CSe2 (#136), starting from the P41212 structure by optB88-vdW => ΔE (vs. P42/mnm phase) -6.72 meV/atom
CO2 (Fm-3m) by RPA@r²SCAN => ΔE (vs. P42/mnm phase) 3791 meV/atom
wurtzite HgTe by r2SCAN meta-GGA => ΔE (vs. P42/mnm phase) -40.07 meV/atom